PBEsol gives Rb2Sb2TeSe3 (space group P1) a volume per atom of 37 Å³ per atom.
OFR2 gives AlAs (space group I4/mmm) (remark: doubtful: it includes the strain energy of another functional's geometry) an E$_f$ of -0.3 eV per atom. Experimentally, AlAs (zincblende, F-43m) has a formation enthalpy of -116.3 kJ/mol (300 K).
r2SCAN predicts that Mo$_2$PtSi$_2$ (space group C2/m) has a mean density of states in a window of roughly ±0.2 eV centred on E$_F$ of 0.744 states/eV per atom.
evGW0@r2SCAN gives Ag$_2$LiPSe$_4$ (space group I-4) a calculated bandgap of 2.2 eV.
r2SCAN gives MnCaF$_6$ (space group P312) a net magnetic moment μ of 0.4 μB/atom.
PET-OMat-S (machine-learned potential) gives Co6Al (space group R-3) a lowest q = 0 optical phonon frequency ν$_{opt}$ (minus sign if imaginary) of -44.05 1/cm.
PBEsol predicts that Al$_7$PAs$_2$Sb$_4$ (space group R3m) (6 GPa) has a volume per atom of 24 Å³ per atom.
r2SCAN gives CuAg$_2$Co (space group P4/mmm) (same cell size and shape as CoPt$_2$Cu) a net magnetic moment μ of 0.5 μB/atom.
SevenNet-0 (machine-learned potential) gives AlCa$_2$BaO$_4$F (space group I4/mcm) a lowest q = 0 optical phonon frequency ν$_{opt}$ (minus sign if imaginary) of 84.15 1/cm.
rev-vdW-DF2 gives Sn$_3$Ti$_2$S$_4$Se$_6$ (space group P3m1) (same cell size and shape as Hf$_2$Sn$_3$S$_4$Se$_6$) (remark: doubtful: the gap is so narrow that the bands may be crossed or inverted) a calculated bandgap of 0.0 eV.
r2SCAN predicts that CdPb$_6$STe$_6$ (space group R3m) (-0.5% equibiaxial strain in (0001)) has an energy relative to the unstrained structure of 0.369 meV/atom and an average in-plane normal stress (+ tensile, − compressive) of -0.338 GPa.
r2SCAN+rVV10 gives Ti2ZrMoSe8 (space group C2/m) (+3% biaxial strain in the (100) plane) a first-shell Se bond distance (max.) of 2.684 Å and a strain component in the direction normal to (100) of -2.773 %.